formula  space group  theory  remark  result
Ca<sub>2</sub>Cu<sub>2</sub>SiGe  P-6m2  GGA-PBEsol  without LO-TO splitting  highest zone-center phonon frequency 302 cm-1
chalcopyrite BeSiAs<sub>2</sub>  I-42d  LDA  -  formation energy -0.21 eV/atom